DFT results

magnesium aluminate spinel was studied in diffusion Monte Carlo on cohesion (with LDA's fixed nodes, against r2SCAN), where its cohesive energy correction ΔE_coh from diffusion quantum Monte Carlo equals -0.02 eV atom⁻¹.